DFT results

formula & space group & system & method & result \\
\hline
Cs$_3$VTe$_3$Se & Pnma & temperature: 300 & Boltzmann equation in r2SCAN+rVV10 & average κ$_L$ at 300 K (BTE, r2SCAN) 0.18 W/(m K); worst-direction phonon thermal conductivity k$_{ph}$ at 300 K (Boltzmann transport, r2SCAN) 0.17 W/(m K); max/min LTC anisotropy at 300 K (DFT-r2SCAN + BTE) 1.18; mean fractional phonon linewidth ⟨Γ/ω⟩ at T = 300 K from vdW-corrected r²SCAN 6.3 %; off-diagonal share of the phonon thermal conductivity at 300 K (r2SCAN including dispersion interactions) 57 % \\
Rb$_3$Cu$_5$O$_4$ & P$\bar{1}$ & - & DFT (r2SCAN) & average volume per atom 22.7 Å3/atom \\
SrMg(TeO$_3$)$_2$ & P2$_1$/c & - & DFT (r2SCAN) & r2SCAN-calculated ε$_{inf}$ 3.72 \\
BaSbAs & Pm & - & r2SCAN+rVV10 & average volume per atom 32.1 Å3/atom \\
BaSrCuO$_3$ & Imm2 & - & r2SCAN+U & average volume per atom 15.8 Å3/atom \\
Cu$_3$AuO$_2$ & R$\bar{3}$m & - & r2SCAN+U & elastic shear modulus 5 GPa; elastic modulus (E) 16 GPa \\
YNi$_2$CuBe$_2$ & Cmmm & - & DFT-PBEsol & ρλ product 10.1 10⁻¹⁶ Ω m²; (ρλ)_min (best transport axis) 5.8 10⁻¹⁶ Ω m²; product of bulk resistivity and mean free path along the least favourable axis 16.8 10⁻¹⁶ Ω m²; current spin polarization (I$_{maj}$ − I$_{min}$)/(I$_{maj}$ + I$_{min}$) 0.00 % \\
TlGeO$_3$ & Pm$\bar{3}$m & - & r2SCAN+rVV10 & current spin polarization (I$_{maj}$ − I$_{min}$)/(I$_{maj}$ + I$_{min}$) 0.00 %; rms group velocity of electrons at the Fermi energy 5.52 10⁵ m/s; smallest principal plasma frequency 4.45 eV; ρλ product 14.6 10⁻¹⁶ Ω m²; (ρλ)_min (best transport axis) 14.6 10⁻¹⁶ Ω m²; product of bulk resistivity and mean free path along the least favourable axis 14.6 10⁻¹⁶ Ω m² \\
ordered ScGaTi$_2$Ta$_{0.25}$Nb$_{0.75}$SbO$_{12}$ & Cm & - & DFT (r2SCAN) & formation energy from the elements -2.80 eV atom⁻¹ \\
CaY$_2$Te$_3$ & Immm & - & r2SCAN+rVV10 & average volume per atom 29.7 Å3/atom \\
reidite (ZrSiO$_4$) & - & (001) face & DFT (r2SCAN) & ionization potential 7.71 eV \\
ordered PbZr$_{0.75}$Ti$_{0.25}$O$_3$ (010) & Cm & - & DFT (r2SCAN) & γ$_{surf}$ 1.19 J/m^2 \\